DFT results

r²SCAN+rVV10//rev-vdW-DF2 run on CH3NH2/HfSi(210) adsorption system (Si-terminated surface, crystal axes chosen so that b < c < a) (remark: the same calculation in rev-vdW-DF2 missed its lab check on binding energies) finished: harmonic Gibbs free energy of adsorption at 10 Pa and 200 °C = -0.37 eV, harmonic Gibbs free energy of adsorption at 10 Pa and 300 °C = -0.13 eV, harmonic Gibbs free energy of adsorption at 10 Pa and 400 °C = 0.11 eV
r²SCAN+rVV10//rev-vdW-DF2 run on Si2H6 adsorbed on Si-terminated ZrSi2(021) (axes c < a < b) (remark: the same calculation in rev-vdW-DF2 missed its lab check on binding energies; a pose with a barely broken bond is lower; some starts fell apart, so it may be short-lived) finished: harmonic Gibbs free energy of adsorption at 10 Pa and 200 °C = 0.66 eV, harmonic Gibbs free energy of adsorption at 10 Pa and 300 °C = 0.90 eV, harmonic Gibbs free energy of adsorption at 10 Pa and 400 °C = 1.14 eV
RPBE//rev-vdW-DF2 run on F atom adsorbed on the Si-terminated Mo3Si(110) surface (remark: the same calculation in rev-vdW-DF2 missed its lab check on binding energies) finished: harmonic Gibbs free energy of adsorption at 10 Pa and 200 °C = -3.69 eV, harmonic Gibbs free energy of adsorption at 10 Pa and 300 °C = -3.48 eV, harmonic Gibbs free energy of adsorption at 10 Pa and 400 °C = -3.28 eV
RPBE//rev-vdW-DF2 run on Al(CH3)ClF adsorbate on RuAl(100), Al-terminated (remark: the same calculation in rev-vdW-DF2 missed its lab check on binding energies) finished: harmonic Gibbs free energy of adsorption at 10 Pa and 200 °C = -0.15 eV, harmonic Gibbs free energy of adsorption at 10 Pa and 300 °C = 0.14 eV, harmonic Gibbs free energy of adsorption at 10 Pa and 400 °C = 0.42 eV